high-temperature tetragonal niobyl phosphate was studied in DFT (r2SCAN), where its lowest ω<sub>opt</sub>(Γ) (< 0 if imaginary) equals -27.54 cm-1.

Within PBEsol+SOC, HfPdGa (P-6m2) is found to have a lowest ω<sub>opt</sub>(Γ) (< 0 if imaginary) of 95.50 cm-1.

Measurements on WRu (phase not stated) find a band gap of 0 eV (a metal, no gap). WRu (Pmma) was studied in hybrid DFT (HSE06), where its calculated band-gap energy equals 0.0 eV.

Cu<sub>2</sub>PtNiAl<sub>2</sub> (P4mm) was studied in DFT (PBEsol) (remark: without LO-TO splitting), where its highest Γ-point phonon frequency equals 329 cm-1.